| crystal | space group | case | expt. | method | remark | theoretical VBM–CBM gap [eV] |
|---|---|---|---|---|---|---|
| beta-Si3N4 | P63/m | strained +1.5% in shear between [1-100] and [11-20] | unstrained Si3N4 (amorphous): band gap 4.8 eV (photoelectron spectroscopy) | HSE06@PBE | - | 5.7 |
| ScAlB2N4 | P3m1 | - | - | revPBE | - | 2.0 |
| Ge2 S3 Sn1 | P3m1 | - | - | DFT-HSE06 | doubtful: the step to a band edge, which was taken from another method's bands, may not hold here | 0.0 |
| alpha-Li3N | - | - | band gap 2.2 eV (300 K) | GW (G0W0 from PBE) | - | 1.8 |